Calculated properties

Task: estimate the hybrid DFT (HSE06) result for a (010) slab of monoclinic Pt₅Cu₇ (C2/m, #12) (8.1 Å film).
Answer: calculated energy band gap 0.00 eV

Task: estimate the DFT (PBEsol) result for the (100) surface of Pd4Ge (Cmmm) (6.0 Å film).
Answer: calculated energy band gap 0.00 eV

Q: What does HISS give for the (110) surface of TiRuRhIn (F-43m) (4.4 Å film)?
A: The calculated energy band gap is 0.00 eV.

Q: What does DFT (PBEsol) give for the (001) surface of RaAg2SiSe4 (I222) (12.5 Å film)?
A: The calculated energy band gap is 0.91 eV.

Q: What does DFT (PBEsol) give for the (010) surface of Ta3Mo2Rh (Cmmm) (13.4 Å film)?
A: The calculated energy band gap is 0.00 eV.

Q: What does DFT (r2SCAN) give for a (100) slab of orthorhombic Sc₂Co₂Zn (Immm, #71) (11.8 Å film)?
A: The calculated energy band gap is 0.00 eV.

Q: What does hybrid DFT (HSE06) give for a (010) slab of orthorhombic Ba₂IrO₃ (Immm, #71) (8.0 Å film)?
A: The calculated energy band gap is 0.00 eV.

Q: What does hybrid DFT (HSE06) give for Li4SSe (P4/mmm)?
A: The calculated energy band gap is 3.88 eV.

Q: What does v2-sregTM give for a (110) slab of cubic MgIrAgIn (F4̄3m, #216) (4.6 Å film)?
A: The calculated energy band gap is 0.00 eV.

Task: estimate the DFT (r2SCAN) result for a (001) slab of monoclinic CoSi (P2₁/c, #14) (9.0 Å film).
Answer: calculated energy band gap 0.00 eV

Task: estimate the hybrid DFT (HSE06) result for a (110) film of HfZrCSi (about 12 Å thick (on the ordered crystal's own axes), with Ge for the outermost Si).
Answer: calculated energy band gap 0.00 eV

Q: What does hybrid DFT (HSE06) give for a (101)-oriented film of Ta₅Nb₂ (about 10 Å thick ({710} on the underlying cubic axes), with Ti for the outermost Ta)?
A: The calculated energy band gap is 0.00 eV.

Task: estimate the DFT (PBEsol) result for a (100)-oriented film of Pt₄In (about 9 Å thick ({310} on the underlying cubic axes)).
Answer: calculated energy band gap 0.00 eV

Task: estimate the hybrid DFT (HSE06) result for a (100) slab of orthorhombic Ca₃RhCu (Pmmn, #59) (12.6 Å film).
Answer: calculated energy band gap 0.00 eV

Q: What does DD-r2SCANH give for cubic K₂SBr₆ (Fm3̄m, #225)?
A: The calculated energy band gap is 2.84 eV.

Q: What does HISS give for cubic PuGe₃ (Pm3̄m, #221) (remark: not the ground state)?
A: The calculated energy band gap is 0.00 eV.

Q: What does DFT (PBEsol) give for orthorhombic BaEu₂NiO₅ (Immm, #71)?
A: The calculated energy band gap is 0.00 eV.

Q: What does hybrid DFT (HSE06) give for a (112̄0) slab of rhombohedral Mo₂AlC (R3m, #160) (7.5 Å film)?
A: The calculated energy band gap is 0.00 eV.

Task: estimate the hybrid DFT (HSE06) result for a (112̄0) slab of rhombohedral Ba₂Pt₆SiAs (R3̄m, #166) (10.0 Å film).
Answer: calculated energy band gap 0.00 eV

Q: What does BEEF-vdW give for a (010) slab of monoclinic NiAgSe₃ (C2/m, #12) (11.6 Å film)?
A: The calculated energy band gap is 0.00 eV.

Q: What does DFT (r2SCAN) give for a (001) slab of monoclinic FrCdI₃ (C2/m, #12) (12.2 Å film)?
A: The calculated energy band gap is 3.54 eV.

Q: What does DFT (PBEsol) give for Fe3InSn2 (Cmmm) (remark: not the ground state)?
A: The calculated energy band gap is 0.00 eV.

Q: What does HISS give for a nanosheet of rhombohedral Ta₂BSe₂ (R3̄m, #166) (3 layers)?
A: The calculated energy band gap is 0.00 eV.

Task: estimate the DFT (PBEsol) result for monoclinic IrP₂ (P2₁/c, #14).
Answer: calculated energy band gap 0.74 eV
When it is measured, the optical gap is 1.0 eV (arsenopyrite, powder, 295 K, approximate, diffuse reflectance).

Q: What does HISS give for a (110) slab of tetragonal Ga₂PBi (I4̄2d, #122) (4.2 Å film)?
A: The calculated energy band gap is 2.07 eV.

Q: What does r2SCAN+SOC give for HfTiSi (P4/nmm)?
A: The calculated energy band gap is 0.00 eV.

Task: estimate the hybrid DFT (HSE06) result for a (101) slab of tetragonal Sr₄SnP (P4/mmm, #123) (4.4 Å film).
Answer: calculated energy band gap 0.00 eV

Task: estimate the hybrid DFT (HSE06) result for a (001) slab of cubic NiSb₂ (Pa3̄, #205) (6.2 Å film).
Answer: calculated energy band gap 0.00 eV

Task: estimate the hybrid DFT (HSE06) result for monoclinic Co₂Ag₂CuRu (C2/m, #12).
Answer: calculated energy band gap 0.00 eV

Q: What does HSE06+D3 give for a sheet of Pt3PdS8 (R-3m) (1 layer)?
A: The calculated energy band gap is 2.03 eV.

Task: estimate the HISS result for a (100) slab of monoclinic RuCo₂Ni₂ (C2/m, #12) (7.2 Å film).
Answer: calculated energy band gap 0.00 eV

Q: What does HSE06+D3(BJ) give for a nanosheet of monoclinic In₆TeS₂Se₃ (Cm, #8) (2 layers)?
A: The calculated energy band gap is 1.86 eV.